The ligand transfer F* + BI3 → I* + BFI2, which hands I to a top Si atom (originally bonded to 3 O and 1 F) on α-cristobalite SiO₂(101) with 4.9 × 10¹⁴ F atoms per cm² (surface area of 1.63 nm² per cell) was studied in RPBE//r²SCAN+rVV10 (remark: not checked against measurements), where its reactant adsorption energy before reaction (negative means binding) equals 0.28 eV, its net reaction energy including product desorption, relative to the separated reactants equals 0.05 eV, its energy of reaction from the isolated reactants to the adsorbed products, without desorption equals 0.30 eV and its ΔE_des of the gaseous product equals -0.24 eV.